DFT results

Crystal	Space group	System	Theory	Remark	Result
NaCsPo (100)	P4/nmm, #129	5.4 Å thin film	DFT (PBEsol)	-	ionisation energy 3.01 eV
copper(I) tetrabromoaluminate	P-42c, #112	Zn atom occupying an Al lattice site, 1 of 4 replaced	r2SCAN meta-GGA	doubtful	total spin magnetic moment of the cell 0.999 μ_B
intermetallic ScRhAu2	I-4m2, #119	Cu atom occupying an Au lattice site (site 2 of 2), 1 of 16 replaced	r2SCAN meta-GGA	-	near-Fermi-level density of states (DOS, window half-width ≈ 0.4 eV) 0.429 states/eV per atom
Ba2ScO4 (barium scandium oxide)	I4/mmm, #139	-	MACE-MPA-0 (machine-learned potential)	-	average volume per atom 17.0 Å3/atom
MgHf5N6 (magnesium hafnium nitride)	C2/m, #12	-	BEEF-vdW	-	near-Fermi-level density of states (DOS, window half-width ≈ 0.4 eV) 0.229 states/eV per atom
HfNb2Sb (hafnium niobium antimonide)	Cmcm, #63	(001) slab, 7.1 Å thin film	DFT (PBEsol)	-	electron work function 4.03 eV
intermetallic V4NiGa (010)	Cmmm, #65	6.2 Å thin film	r2SCAN meta-GGA	-	electron work function 5.18 eV
titanium monotelluride	I41md, #109	neutral interstitial Te, Te-rich limit, 36-atom supercell	r2SCAN meta-GGA	-	formation energy E_f 5.40 eV
SnGeS2Se2	P21/m, #11	sheet, 4 monolayers	r2SCAN meta-GGA	doubtful	me* 0.32 m₀
monoclinic Co2NiSe4	-	-	r2SCAN meta-GGA	-	average volume per atom 16.3 Å3/atom
intermetallic TaPd8 (100)	I4/mmm, #139	16.5 Å thin film	r2SCAN+SOC	-	near-Fermi-level density of states (DOS, window half-width ≈ 0.2 eV) 0.785 states/eV per atom
AgNCO	Cmcm, #63	Ti atom occupying an Ag lattice site, with 8.33% titanium	DFT-LDA	doubtful: the moment doesn't fit the electron count, so bands are partly filled on this k-mesh	total spin magnetic moment of the cell 1.644 μ_B; largest atomic spin magnetic moment 1.085 μ_B